Calculated properties

Task: estimate the r2SCAN+rVV10 result for Sn(NMe2)4 adsorbed on bare hexagonal La2O3(0001) (intact molecule, surface coverage 0.83 nm^-2).
Answer: shortest N(adsorbate)-La(surface) bond length 2.75 angstrom, shortest Sn(adsorbate)-O(surface) bond length 2.13 angstrom, maximum adsorption-induced Sn–N bond length change 0.108 angstrom, maximum adsorption-induced C–N bond length change 0.017 angstrom and maximum adsorption-induced C–H bond length change -0.013 angstrom